DFT results

Within DFT-PBEsol, the (110) MnKCsH₆ surface (space group F4̄3m) (6.0 Å thick film) is found to have a surface energy σ of 0.13 J/m2.